First-principles data

Crystal; System; Functional; Remark; Result
Ge(111), with one H on each top Ge atom, after adsorbing 1.6 O per nm²; 1.25 nm² cell; HSE06//r2SCAN+rVV10; r2SCAN+rVV10 missed its lab check on level shifts; "highest occupied level of the slab's upper half (relative to vacuum) -4.85 eV; lowest unoccupied level of the slab's upper half (relative to vacuum) -3.70 eV"
amorphous In-Ga oxide (In:Ga = 3:1); "In atom (bonded to 6 O; 3.69 Å from the defect) at interstitial H (charge +1; as a hydroxyl; nearest metals Ga at 2.5 Å, In at 2.5 Å, In at 2.6 Å, In at 2.6 Å and In at 3.1 Å)"; LAK on r2SCAN geometries; "such values missed their lab check, which had only other elements; a learned potential made the glass"; quadrupole coupling C_Q of ¹¹⁵In 109 MHz
Ru at the Σ19 (331) symmetric tilt grain boundary about [1-10] in fcc Cu; solute coverage 0.9 atoms/nm²; RPBE; the same calculation in r2SCAN missed its lab check; segregation energy from its most stable site in bulk Cu (negative if bound) (most stable site) -0.06 eV
NaCl-type Al0.75Sc0.25N with titanium substituting for 8.33% of the cations and carbon for 8.33% of the anions; 0 GPa, Al32Sc12Ti4C4N44 quasirandom supercell, single configuration; DFT (PBEsol); not checked against measurements; lattice constant a 4.200 Å